Computed values

Co migration along the Σ5 (310)[001] symmetric tilt grain boundary in fcc Cu / r2SCAN (remark: this method missed its lab check) / segregation energy, E_seg, with respect to the most stable bulk site in Cu (negative for attraction): -0.10 eV
Co diffusion along the coincidence interface of Cu(111) with two sheets of graphene, matched at 12:13 surface cells, rotated by 16.1°, graphene strained by -1.5% and -1.5% / r²SCAN+rVV10 (remark: the same calculation in r2SCAN missed its lab check; an idealized interface) / segregation energy, E_seg, with respect to the most stable bulk site in Cu (negative for attraction): 0.01 eV
N diffusion along the coincidence interface of Cu(111) with N-terminated wurtzite AlN(000-1), 13:9 coincidence cell, rotation angle 13.9°, AlN strained by -2.2% and -2.2% / r2SCAN (remark: this method missed its lab check; an idealized interface; the cell's two interfaces act on each other across the thin layer) / segregation energy, E_seg, with respect to the most stable bulk site in Cu (negative for attraction): -0.55 eV
Au migration along the Ti-terminated Cu(111)/TiN(111) coincidence interface, 4:3 coincidence cell, rotation angle 30°, TiN strained by -2.4% and -2.4% / PBEsol (remark: the same calculation in r2SCAN missed its lab check; an idealized interface) / segregation energy, E_seg, with respect to the most stable bulk site in Cu (negative for attraction): -0.25 eV
C diffusion along the coincidence interface of Cu(111) with C-terminated 3C-SiC(-1-1-1), 13:9 coincidence cell, rotation angle 13.9°, SiC strained by -1.4% and -1.4% / PBEsol (remark: the same calculation in r2SCAN missed its lab check; an idealized interface) / segregation energy, E_seg, with respect to the most stable bulk site in Cu (negative for attraction): -0.21 eV
H diffusion along the coincidence interface of Cu(111) with β-Si3N4(0001), matched at 9:1 surface cells, rotated by 0°, Si3N4 strained by -0.3% and -0.3% / RPBE (remark: the same calculation in r2SCAN missed its lab check; an idealized interface) / segregation energy, E_seg, with respect to the most stable bulk site in Cu (negative for attraction): -0.53 eV
aluminum interfacial diffusion at the coincidence-lattice interface of Cu(111) against Mo(110), coincidence lattice with 10:8 surface cells, θ = 5.3°, ε(Mo) = 0.3%, -1.7% / PBEsol (remark: the same calculation in r2SCAN missed its lab check; an idealized interface) / segregation energy, E_seg, with respect to the most stable bulk site in Cu (negative for attraction): -0.18 eV